DFT results

the aqueous oxidation of the Ge-H bond of Ge(SiH3)3-H (a cluster model of SiGe) by H2O2 with NH3, 3 further explicit waters, etchant at 1 mol/L, its parts already together, one-step oxidation | ωB97M-V/SMD//B3LYP-D4 (remark: this method missed its lab check; B3LYP-D4 and ωB97M-V disagree, so the saddle may be misplaced; probably too high, as this functional overestimates saddles with a long O-O bond; ωB97M-V's barriers for Ge and SiGe are far above those from measured etch rates) | gas-phase electronic part of the Gibbs energy barrier at 25 °C 137.7 kJ/mol | continuum solvation part of the Gibbs energy barrier at 25 °C -34.6 kJ/mol | zero-point part of the Gibbs energy barrier at 25 °C -3.8 kJ/mol | thermal enthalpy part of the Gibbs energy barrier at 25 °C 1.6 kJ/mol | entropic (-TΔS) part of the Gibbs energy barrier at 25 °C 51.2 kJ/mol
antipolar orthorhombic Pbca Hf0.5Zr0.5O2, εxx = εyy = -1% referred to the polar phase's (101) plane, this phase's own lowest-energy orientation, one SQS realization, Hf16Zr16O64 | GGA-PBEsol (remark: not checked against measurements) | energy relative to the polar Pca21 film -17.9 meV per formula unit
one O atom on free-standing graphene with a four-atom hole (one C and its three neighbours) whose 6 rim atoms each carry one H, where it lands | r2SCAN+rVV10 | harmonic wavenumber of the guest with the sheet held still (highest mode) 774 cm-1 | harmonic wavenumber of the guest with the sheet held still (2nd highest mode) 710 cm-1 | harmonic wavenumber of the guest with the sheet held still (3rd highest mode) 408 cm-1
Si(100)-2×1 with the dangling bond of every dimer atom saturated by one Cl, etch step Cl2(g) → Cl (on the site's neighbour Si and the site's own Sn) + Cl (on the site's own Sn), with the surface's Si-Sn (the named bond) parted (the first reaction of Cl2 near the Sn-Si back bond of (*Si)2SnCl2; once the site has reacted with 1 Cl2; Sn in place of the reacting Si atom), simulation cell of 1.18 nm² | transition-state theory on HSE06-D3(BJ)//r2SCAN+rVV10 (remark: r2SCAN+rVV10 missed its lab check on barriers; a higher saddle may lie on the way; another bond may react more easily; includes the strain of a crowded layer) | log10 of the rate of crossing the barrier in s⁻¹ (from the gas at 1 Torr, per free site, 25 °C) -12.0 | log10 of the rate of crossing the barrier in s⁻¹ (from the gas at 1 Torr, per free site, 250 °C) -5.8 | log10 of the rate of crossing the barrier in s⁻¹ (from the gas at 1 Torr, per free site, 600 °C) -2.4 | log10 of the rate constant of crossing the barrier in s⁻¹ (from the adsorbed state, 25 °C) -5.8 | log10 of the rate constant of crossing the barrier in s⁻¹ (from the adsorbed state, 250 °C) 1.8
bond scission of adsorbed CCCHO that gives CHCC* and O* on iridium (100) | rev-vdW-DF2 | C-O distance in the transition state (breaking bond) 2.09 Å | magnitude of the transition state's imaginary frequency (rigid slab) 342 cm-1 | net Bader charge on the adsorbate in the transition state -1.11 e | zero-point correction to the forward barrier -0.06 eV
vacuum-separated ZrO2 (-111) slab containing 6 cation layers and constructed from the monoclinic structure (space group P21/c), both faces carrying 2 H2O each, Gd-doped (2 Gd for Zr, 1 V_O) per 44 Å² cell, dopants just beneath the outermost cation layer | LDA on r2SCAN+rVV10 geometries (remark: not checked against measurements; sensitive to the arrangement of H) | change on doping in the vacuum-level step (face near the dopants minus far face) -0.40 eV
Ta4N5 [I4/m], antimony dopant on a tantalum site (Sb_Ta) | PBEsol on r2SCAN geometries (remark: not checked against measurements) | solution energy (against bulk Sb and bulk Ta) 6.64 eV
gaseous SbH2(NiPr2), name: (diisopropylamido)dihydridoantimony | PBE0-D3(BJ)//ωB97X-D3(BJ) (remark: not checked against measurements; the ion is at best metastable) | adiabatic ionization energy 7.03 eV | adiabatic electron affinity -0.16 eV | anion vertical detachment energy 1.18 eV